Simulation summary

Within rev-vdW-DF2, SiCl2CH3(ads) on Mo5Si3(110) with Si termination is found to have a net Bader charge on the adsorbate of -0.32 e, a work function change on adsorption (one adsorbate per 1.01 nm²) of 0.00 eV and a highest harmonic wavenumber of the adsorbate of 3024 cm-1.